Calculations on tetragonal Be2SSe in P-4m2 with PBEsol on HSE06 bands with spin–orbit coupling yield a directionally averaged electron mobility at 300 K of 614.7 cm²/Vs, a basal-plane electron mobility at 300 K of 525.7 cm²/Vs, an electron mobility parallel to c at 300 K of 792.7 cm²/Vs, an isotropically averaged hole mobility (T = 300 K) of 227.8 cm²/Vs, a hole mobility within the (001) plane at 300 K of 243.0 cm²/Vs and a hole mobility parallel to c at T = 300 K of 197.3 cm²/Vs. Calculations on cubic TaRhGe in F-43m with PBEsol on HSE06 bands with spin–orbit coupling yield a directionally averaged electron mobility at 300 K of 602.6 cm²/Vs and an isotropically averaged hole mobility (T = 300 K) of 81.37 cm²/Vs. Calculations on zinc-blende ZnS in F-43m ((111) in-plane biaxial strain of -0.5%) with PBEsol on HSE06 bands with spin–orbit coupling yield a directionally averaged electron mobility at 300 K of 456.3 cm²/Vs, an average electron mobility μ_e parallel to the strain plane at 300 K of 452.5 cm²/Vs, an electron drift mobility at 300 K, perpendicular to the strain plane of 463.8 cm²/Vs, an isotropically averaged hole mobility (T = 300 K) of 47.88 cm²/Vs, a mean mobility of holes parallel to the strained plane at 300 K of 56.51 cm²/Vs and a hole mobility perpendicular to the strained plane at 300 K of 30.60 cm²/Vs. As measured, unstrained ZnS (cubic, F-43m) has a hole mobility of 0.001 m²/(V s) (298 K). As measured, unstrained ZnS (zincblende, F-43m) has an electron mobility of 165 cm²/(V s) (300 K, intrinsic). With PBEsol on HSE06 bands with spin–orbit coupling, we obtain for orthorhombic SiSn in Imm2 (2 GPa) (remark: doubtful) a directionally averaged electron mobility at 300 K of 3120 cm²/Vs.